DFT results

Q: What does DFT (r2SCAN) give for ReK$_3$H$_6$ (space group Fm$\bar{3}$m, no. 225)?
A: The crystallographic density D$_x$ is 3.30 g/cm3, the E$_{compound}$ − E$_{competing}$ phases is 160 meV/atom and the E$_{coh}$ is 2.55 eV per atom.

Q: What does DFT (r2SCAN) give for Ca3UO6 (space group R-3)?
A: The crystallographic density D$_x$ is 4.95 g/cm3, the E$_{compound}$ − E$_{competing}$ phases is -44 meV/atom and the E$_{coh}$ is 6.30 eV per atom.

Q: What does DFT (r2SCAN) give for HgNb$_3$ (space group Pm$\bar{3}$n, no. 223)?
A: The E$_{form}$ is 0.10 eV per atom.

Task: estimate the DFT-PBEsol result for SnZn$_3$Cu$_2$Pd$_2$ (space group R$\bar{3}$m, no. 166).
Answer: calculated E$_{gap}$ 0.00 eV

Task: estimate the r²SCAN+rVV10 result for AgLuS$_2$ (space group I4$_1$md, no. 109).
Answer: wavenumber of the softest optical phonon 9 cm-1 and maximum phonon frequency ω$_{max}$ 324 cm-1

Task: estimate the DFT (r2SCAN) result for Ca$_2$LiSiN$_3$ (space group C2/c, no. 15).
Answer: E$_{form}$ -1.22 eV per atom

Task: estimate the r²SCAN+rVV10, at 300 K with vibrations result for CdNa$_2$SiSe$_4$ (space group I$\bar{4}$2m, no. 121).
Answer: V(300 K) from r2SCAN with phonon contributions 23.97 Å3/atom

Q: What does r²SCAN+rVV10 give for Sn$_5$Sb$_4$Te$_3$ (space group P3m1, no. 156) (non-spin-polarized)?
A: The crystallographic density D$_x$ is 6.75 g/cm3, the E$_{coh}$ is 3.11 eV per atom and the DOS at the Fermi level is 0.442 per eV per atom.

Task: estimate the DFT-PBE result for yttrium platinum borocarbide (YPt$_2$B$_2$C) (space group I4/mmm, no. 139).
Answer: total magnetic moment per atom 0.00 Bohr magnetons per atom

Task: estimate the DFT (r2SCAN) result for ScZn$_2$NaO$_4$ (space group R$\bar{3}$m, no. 166) (temperature: 300, carriers: electrons, doping: 19).
Answer: electron mobility μ$_e$ at 300 K along the second-highest-mobility axis (AMSET) 159 cm²/(V s), Fröhlich scattering fraction for electrons in the impurity-free crystal at 300 K 98 %, Fröhlich scattering rate for electrons in the pristine material at 300 K 33.7 per ps, electron drift mobility μ computed using AMSET at a carrier density of 10¹⁹ cm⁻³ and 300 K 110 cm²/(V s), electron conductivity σ$_n$ at 300 K (10¹⁹ electrons/cm³, AMSET) 176 S/cm and conduction-band deformation potential 4.4 eV

Task: estimate the PBE, from the optical spectrum result for InPdCa$_2$ (space group Fm$\bar{3}$m, no. 225) (wavelength: 633, thickness: 10).
Answer: plasma frequency of the Drude term 5.91 eV

Q: What does HSE06, on the structure from optB86b-vdW, of the electrons alone give for LiPaN2 (space group R-3m)?
A: The HSE06 refractive index is 2.727 and the Δn (HSE06) is 0.421.

Q: What does r²SCAN+rVV10 give for Cd$_2$SeCl$_2$ (space group P$\bar{3}$m1, no. 164) (remark: or more)?
A: The hole effective mass in the heaviest direction is 50 m0.

Task: estimate the strained cells' stresses (r²SCAN) result for spinel zinc gallate (space group Fd$\bar{3}$m, no. 227) (temperature: 300, bands: hse06, carriers: holes, doping: 19).
Answer: longitudinal modulus used as AMSET input 314 GPa

Q: What does r²SCAN+rVV10 with independent particles and HSE06's gap, at 589 nm give for γ-palladium(II) chloride (space group P2$_1$/c, no. 14) (gap: HSE06, wavelength: 589, thickness: 500)?
A: The index of refraction at λ = 589 nm (if hν is below the direct bandgap) is 2.51 and the refractive-index anisotropy Δn at 589 nm (when below the direct energy gap) is 0.601.

Task: estimate the DFT (r2SCAN) result for Ir$_2$PtSrO$_6$ (space group C2/m, no. 12).
Answer: total magnetic moment per atom 0.00 Bohr magnetons per atom

Q: What does DFT (r2SCAN) give for Pb2TiSnO6 (space group I4mm)?
A: The crystallographic density D$_x$ is 8.64 g/cm3, the E$_{compound}$ − E$_{competing}$ phases is 48 meV/atom and the E$_{coh}$ is 5.11 eV per atom.

Q: What does DFT (r2SCAN) give for Pt6ZnGa8Ge3 (space group P-4m2)?
A: The total magnetic moment per atom is 0.00 Bohr magnetons per atom.

Q: What does Boltzmann equation in r²SCAN give for USr$_2$O$_5$ (space group P2$_1$/c, no. 14) (temperature: 300)?
A: The average κ$_L$ at 300 K (BTE, r2SCAN) is 1.86 W/(m K), the lattice thermal conductivity along the least conductive direction at 300 K (r2SCAN) is 1.68 W/(m K), the ratio of the largest to the smallest principal lattice thermal conductivity at 300 K calculated with r2SCAN is 1.2, the mean phonon Γ/ω (r2SCAN, 300 K) is 3.8 % and the off-diagonal share of the lattice thermal conductivity at 300 K from r2SCAN Boltzmann transport is 23 %.

Q: What does DFT (r2SCAN) give for orthorhombic RbDy2CuSe4 (space group Cmcm)?
A: The crystallographic density D$_x$ is 6.25 g/cm3 and the E$_{compound}$ − E$_{competing}$ phases is -21 meV/atom.

Task: estimate the r²SCAN+rVV10 result for BaCaAc2Te4 (space group R-3m).
Answer: E$_{form}$ -1.87 eV per atom

Task: estimate the DFT (r2SCAN) result for Pb2SBr2 (space group P-3m1).
Answer: optical dielectric constant 6.41

Q: What does r²SCAN, from the optical spectrum give for Ti$_2$HfScN$_4$ (space group R3m, no. 160)?
A: The plasma frequency of the Drude term is 3.65 eV.

Task: estimate the PET-MAD result for cadmium fluoride (CdF$_2$) (space group P4$_2$/mnm, no. 136) (temperature: 300).
Answer: BTE-calculated κ$_{latt}$ in the direction of easiest heat flow at 300 K (ML interatomic potential) 3.15 W/(m K), smallest eigenvalue of κ$_{lat}$ (ML potential, phonon BTE, T = 300 K) 2.73 W/(m K), κ$_L$,max/κ$_L$,min at 300 K (MLIP, BTE) 1.15, isotropic average of κ$_l$ at 300 K in the absence of isotopic disorder (MLFF-based Boltzmann transport calculation) 2.88 W/(m K), MLIP-predicted mean relative line width of the phonon modes at 300 K from the Peierls-Boltzmann equation 6.6 % and phonon mean free path at which the normalized cumulative κ$_L$ reaches 0.5 (BTE with an MLFF, T = 300 K) 5.8 nm

Q: What does r²SCAN+rVV10 give for rhodium(III) iodide (RhI$_3$) (space group P$\bar{1}$, no. 2)?
A: The hole effective mass in the heaviest direction is 9.10 m0, the VB1–VB2 splitting at the VBM is 0.08 eV, the minimum interband spacing to the next-higher band over near-edge electron states is 0.11 eV, the smallest energy separation to the next band among states near the valence band maximum is 0.01 eV, the electron effective mass along the lightest in-plane direction is 0.43 m0 and the intralayer anisotropy factor of m$_e$* (largest/smallest) is 9.7.

Q: What does DFT (r2SCAN) give for rubidium hexafluorotantalate (RbTaF$_6$) (space group R$\bar{3}$, no. 148)?
A: The crystallographic density D$_x$ is 4.86 g/cm3, the E$_{compound}$ − E$_{competing}$ phases is -58 meV/atom and the E$_{coh}$ is 5.27 eV per atom.

Task: estimate the r²SCAN, of the electrons alone, at long wavelengths result for ZrVO$_7$P (space group P2$_1$/c, no. 14).
Answer: refraction index 1.696 and double refraction 0.046

Q: What does DFT (r2SCAN) give for BaSnN2 (space group R-3m)?
A: The total magnetic moment per atom is 0.00 Bohr magnetons per atom.

Task: estimate the DFT (r2SCAN) result for ScCdRbTe$_3$ (space group R3m, no. 160).
Answer: static ε$_r$ 12.8

Task: estimate the DFT (r2SCAN) result for half-Heusler NbRuSb (space group F-43m).
Answer: crystallographic density D$_x$ 8.96 g/cm3, E$_{compound}$ − E$_{competing}$ phases -218 meV/atom and E$_{coh}$ 5.62 eV per atom

Task: estimate the r²SCAN with independent particles and r²SCAN's gap result for Ca3SnH2 (space group Cmcm).
Answer: high-frequency dielectric constant ε$_∞$ in the independent-particle approximation 12.08 and polarization anisotropy of the absorption onset 0.12 eV

Q: What does r²SCAN+D4 give for CdBrCl (space group R3m, no. 160)?
A: The average volume per atom is 27.2 Å3/atom.